Calculated properties

Q: What does GGA-PBEsol give for Cs2NaTiCl6(110) [No. 225] (14.6 Å film)?
A: The theoretical bandgap is 0.00 eV.

Task: estimate the GGA-PBEsol result for HfRuNiSi2(100) [No. 119] (7.6 Å film).
Answer: theoretical bandgap 0.00 eV

Task: estimate the GGA-PBEsol result for TaCrGe [P-62m] (remark: without LO-TO splitting).
Answer: highest-frequency Γ mode without LO–TO splitting 351 cm^-1

Q: What does r²SCAN give for VCo3(0001) [No. 166] (13.9 Å film) (remark: doubtful)?
A: The net spin moment is 0.53 μ_B/atom.

Task: estimate the GGA-PBEsol result for Ca3MgO4 [No. 65].
Answer: formation energy per atom -2.93 eV per atom

Q: What does GGA-PBEsol give for Fe_Pb⁰ in Sr2FePbO6 [No. 14] (40-atom cell, from the pure elements) (remark: not the ground state)?
A: The formation energy E_f is -1.16 eV.

Task: estimate the LDA result for Cd_Bi in Ca4Bi2Sb [No. 122] (1 in 8) (remark: doubtful: it includes the strain energy of another functional's geometry).
Answer: ΔE_sub 0.79 eV

Q: What does TASK give for CaIrO3(0001) [No. 148] (19.4 Å film)?
A: The net spin moment is 0.20 μ_B/atom.

Task: estimate the PET-OMAD-S (machine-learned potential) result for V_N⁰ (next to 2 N, 3 Ti and 3 Zr) in HfZr2TiN4 [No. 156] (32-atom cell, from the pure elements).
Answer: formation energy E_f 2.96 eV

Q: What does HSE06 give for NaFeO6I [P312]?
A: The theoretical bandgap is 2.89 eV.

Q: What does GGA-PBEsol give for a (10-10) film of Sc2Co3Al (about 9 Å thick (on the ordered crystal's own axes), with Ni for the outermost Co)?
A: The theoretical bandgap is 0.00 eV.

Task: estimate the r²SCAN result for Y2Al(001) [No. 62] (9.4 Å film).
Answer: density of states N(E) averaged over approximately EF ± 0.2 eV 1.008 states/eV per atom

Task: estimate the GGA-PBEsol result for Sc_Zr in Tl2PbZrSe4 [No. 15] (1 in 4).
Answer: ΔE_sub -0.07 eV

Q: What does PBEsol+D3(BJ) give for V_O⁰ (next to 1 Cu and 2 Si) in CuGaSi2O6 [No. 146] (40-atom cell)?
A: The theoretical width of the largest electronic gap close to EF is 0.948 eV and the theoretical electronic gap between occupied and empty levels is 0.948 eV.

Q: What does rev-vdW-DF2 give for Rh5Sn7 [No. 107]?
A: The density of states N(E) averaged over approximately EF ± 0.4 eV is 0.441 states/eV per atom.

Task: estimate the HSE06 result for half-Heusler ErAuSn [No. 216].
Answer: net spin moment 1.00 μ_B/atom

Task: estimate the HSEsol result for RaSb2O6(10-11) [No. 162] (11.0 Å film).
Answer: EA 3.76 eV

Q: What does LDA give for Ca2Ir2InSn3(010) [No. 8] (8.7 Å film)?
A: The density of states N(E) averaged over approximately EF ± 0.2 eV is 0.564 states/eV per atom.

Task: estimate the LDA result for Y3Sc2 [No. 166] (remark: doubtful: it includes the strain energy of another functional's geometry).
Answer: formation energy per atom 0.10 eV per atom

Task: estimate the HSE06 result for WVO4(100) [No. 113] (9.4 Å film) (remark: doubtful).
Answer: EA 4.87 eV

Task: estimate the HSE06 result for C_N (5-fold site) in Mg3N2 [No. 194] (1 in 28).
Answer: theoretical electronic gap between occupied and empty levels 1.147 eV, net spin magnetisation per cell 1 μ_B and maximum site-projected spin moment 0.353 μ_B

Q: What does r2SCAN+D3(BJ) give for Ta2MoS5Se [No. 8]?
A: The length of lattice vector a is 5.716 Å, the lattice constant b is 9.880 Å, the c-axis lattice parameter is 6.416 Å, the mass per unit volume is 6.689 g/cm^3, the mean nearest-neighbor separation is 2.442 Å and the conventional unit cell angle β is 107.2 deg.

Task: estimate the r2SCAN+SOC result for Sc3VRu4(110) [No. 123] (10.9 Å film).
Answer: workfunction 4.05 eV

Q: What does r²SCAN give for SrTiB4 [No. 65]?
A: The density of states N(E) averaged over approximately EF ± 0.4 eV is 0.310 states/eV per atom.

Task: estimate the r2SCAN+D3(BJ)-ATM result for Ta5WTiC7 [No. 160].
Answer: density of states N(E) averaged over approximately EF ± 0.4 eV 0.315 states/eV per atom

Q: What does r²SCAN give for Al_Ge in Fe13Ge3 [No. 221] (1 in 6)?
A: The length of lattice vector a is 5.770 Å, the average of the 8 shortest interatomic distances from the doping site is 2.520 Å and the volume change per atom is 0.054 %.

Q: What does PBEsol+D3(BJ) give for antifluorite Li2S(110) (16.1 Å film)?
A: The E_vac − E_VBM is 5.40 eV.

Q: What does LDA give for V_Zn⁰ (next to 8 Ni and 4 Zn) in Ni6AuZn5 [No. 10] (24-atom cell)?
A: The density of states N(E) averaged over approximately EF ± 0.4 eV is 0.654 states/eV per atom.

Task: estimate the r²SCAN result for Mn2TiS4(010) [No. 12] (4.9 Å film).
Answer: theoretical bandgap 0.22 eV

Task: estimate the HSE06 result for Cs2KRhCl6 [No. 225].
Answer: formation energy per atom -1.66 eV per atom

Q: What does HSE06 give for ordered Mg0.8Zn0.2In(110) [No. 123] (6.7 Å film) (remark: doubtful)?
A: The density of states N(E) averaged over approximately EF ± 0.2 eV is 0.418 states/eV per atom.

Task: estimate the r²SCAN result for V_S⁰ (site 4 of 4) in MgCd2S2Se [No. 8] (36-atom cell, from the pure elements).
Answer: formation energy E_f 3.55 eV